Benchmark for Dy3CuGeS7 (P63)

Density
- calculated, r2SCAN meta-GGA: 5.78 g/cm³
- expt.: 5.839 g/cm³ (hexagonal, calculated from X-ray cell)